{"formula": "Zr2IrP", "sg": "#11", "xc": "DFT-LDA", "remark": "doubtful: it includes the strain energy of another functional's geometry", "enthalpy of formation [eV atom⁻¹]": -1.12}
{"formula": "TiRuFeAl", "sg": "F-43m", "xc": "r2SCAN meta-GGA", "enthalpy of formation [eV atom⁻¹]": -0.54}
{"formula": "Sc8Al3InSe4", "sg": "R-3m", "xc": "DFT (PBEsol)", "enthalpy of formation [eV atom⁻¹]": -0.97}
{"formula": "BaSrMg12Zn8", "sg": "#187", "xc": "HSE06 hybrid DFT", "enthalpy of formation [eV atom⁻¹]": -0.12}
{"formula": "KAt", "sg": "Fm-3m", "xc": "r2SCAN meta-GGA", "enthalpy of formation [eV atom⁻¹]": -1.73}
{"formula": "Y2Rh3Si", "sg": "#194", "xc": "optB88-vdW", "remark": "doubtful: it includes the strain energy of another functional's geometry", "enthalpy of formation [eV atom⁻¹]": -0.88}
{"formula": "RbNbCl6", "sg": "#166", "xc": "r2SCAN meta-GGA", "enthalpy of formation [eV atom⁻¹]": -1.75}
{"formula": "ScHfNi", "sg": "#62", "xc": "PET-OMat-S (machine-learned potential)", "enthalpy of formation [eV atom⁻¹]": -0.37}
{"formula": "MoMn2Al", "sg": "P4/mmm", "xc": "DFT (PBEsol)", "enthalpy of formation [eV atom⁻¹]": -0.15}
{"formula": "Mg2Cd2S3Te", "sg": "#160", "xc": "r2SCAN meta-GGA", "enthalpy of formation [eV atom⁻¹]": -1.06}
{"formula": "SnSbTe3", "sg": "P21/m", "xc": "r2SCAN+SOC", "remark": "doubtful: it includes the strain energy of another functional's geometry", "enthalpy of formation [eV atom⁻¹]": -0.16}
{"formula": "Hf3TiS3Se5", "sg": "Pm", "case": "sheet, 1 layer", "xc": "PET-MAD-S 1.6+D3(BJ) (machine-learned potential)", "enthalpy of formation [eV atom⁻¹]": -1.52}